Ga3Y (Pm-3m) / r2SCAN / Hill-averaged Poisson ratio 0.257 / longitudinal wave velocity of the polycrystalline aggregate 4.487 km s⁻¹ / transverse wave speed c_T in a polycrystalline solid 2.566 km s⁻¹ / Debye characteristic temperature from elastic data 317.3 K